First-principles data

formula, case, functional, remark, "gain ΔNs in sphere-integrated s-state occupation, referenced to the same atom in the defect-free system"
low-density a-InGaZnO4 (ρ = 5.24 g/cm³), "Ga atom (with a share of the trapped electrons; neighbours O at 1.84, 1.84 and 2.00 Å; nearest metal Ga at 2.42 Å; 3.32 Å from the defect) at interstitial H (charge -1; as a hydroxyl; nearest metals Zn at 2.5 Å, Ga at 2.7 Å, In at 2.9 Å, Ga at 3.3 Å and Ga at 3.6 Å)", r2SCAN, "a learned potential made the glass; metals trap two of the electrons, and in HSE06 such forms are almost never as stable as charge +1; includes a lasting rearrangement of the glass", 0.09